First-principles data

compound	space group	case	theory	result	observed
CsRb<sub>3</sub>Se<sub>6</sub>	Cm, no. 8	(001) biaxial strain, ε = -1.5%	DFT (LDA)	directional harmonic mean hole mass ⟨1/m<sub>h</sub>*⟩⁻¹ 1.161 mₑ	-
alpha-Sn	-	(001) biaxial strain, ε = +1.5%	WC	computed bandgap 0.0 eV	unstrained Sn (α, Fd-3m): band gap = 0.0 eV (0 K)